First-principles data

At the hybrid DFT (HSE06) level, AsCa4Cd (space group P4/mmm) shows a calculated band gap of 0.00 eV.